Calculated properties

r²SCAN on r²SCAN+rVV10 geometries run on bare cubic TaN(100), distorted, C atom (in C4F2; bonded to C, and to N and 2 Ta of the surface) of reacted hexafluorobutadiene (split into C4F2 (on N and Ta) and 4 × F (on Ta)), coverage 0.65 per nm² (remark: the thin slab distorts; the surface is metastable, as it has a lower form; other products may be lower) finished: ground-state Bader charge of C = -0.18 e, Q_Bader of C (final state, incl. core-hole charge) = -0.95 e, core-hole-induced increase in the adsorbate's Bader electron count (overestimates CT) = 1.27
transition-state theory on r²SCAN+rVV10 run on silicon (111) surface with one Si–H bond per top-layer atom, reaction Si-H* + InMe3 → Si-InMe2* + CH4 (ligand exchange on a hydrogen-ended surface), in-plane supercell area of 1.15 nm² (remark: not checked against measurements) finished: log10 of the reaction rate per free site (s⁻¹) from the gas phase at 1 Torr and 100 °C = -9.2, log10 of the reaction rate per free site (s⁻¹) from the gas phase at 1 Torr and 200 °C = -7.2, log10 of the reaction rate per free site (s⁻¹) from the gas phase at 1 Torr and 300 °C = -5.8, log10 of the reaction rate per free site (s⁻¹) from the gas phase at 1 Torr and 400 °C = -4.8, log10(k/s⁻¹) from the adsorbed state at 100 °C = -2.8, log10(k/s⁻¹) from the adsorbed state at 200 °C = 0.2
r²SCAN+rVV10 run on antipolar orthorhombic (Pbca) HfO2 with Zr on 75% of the cation sites, with the dopants filling adjacent cation planes in turn, normal to the polar phase's b axis, stress-free, Zr24Hf8O64 cell finished: effective CN of Zr = 6.8, mean bond length of zirconium atoms = 2.149 Å, effective CN of Hf = 6.9, mean bond length of hafnium atoms = 2.137 Å, effective CN of O = 3.5, mean bond length of oxygen atoms = 2.144 Å
RPBE//rev-vdW-DF2 run on reaction Rh(CH2CHCHCH2)(Cp)* → Rh(CH2CHCCH2)(Cp)* + H* on Rh(111) (remark: this method puts whole depositions too far uphill) finished: reaction energy E_rxn, non-interacting separate adsorbates = -0.62 eV
r²SCAN+rVV10 run on hydroxylated bixbyite Y₂O₃(111) (3.1 bridging OH/nm²) after adsorption of 2.1 HF/nm², removal of one surface atom as H2O(g), surface area of 1.94 nm² per cell (remark: not checked against measurements; an upper bound) finished: E_removal (easiest site found, any ligands from the surface) = 1.72 eV
ωB97X-D3(BJ) run on transition state of the gas-phase reaction Al(CH3CH(CH3)O)(CH3)2 + HOSiH2OSiH2OH → Al(OSiH2OSiH2OH)(CH3CH(CH3)O)(CH3) + CH4, singlet path; second reactant: a molecular model of a pair of neighbouring silanols; surface modeled: silica finished: forming H–C bond length = 1.50 Å, MBO of the forming H–C bond = 0.37
ωB97X-D3(BJ) run on transition state for formation of Ta(SiCl₃)F₄ and SiCl₃F from TaF₅ and Si₂Cl₆ by homogeneous vapor-phase silylation, via the spin-singlet route finished: d(Ta–F) of the breaking bond = 2.19 Å, Ta–F Mayer BO (bond being broken) = 0.32, breaking Si–Si bond length = 2.59 Å, Mayer bond order for the silicon–silicon bond being cleaved = 0.63, forming Ta–Si bond length = 3.12 Å, MBO of the forming Ta–Si bond = 0.17
RPBE//rev-vdW-DF2 run on H-transfer step from adsorbed CH₃C(C)C(CH)(CH₃)O to the Ru(0001) surface, CH₃C(C)C(CH)(CH₃)O* → CH₃C(C)C(C)(CH₃)O* + H* (remark: not checked against measurements) finished: reaction energy E_rxn, non-interacting separate adsorbates = -0.34 eV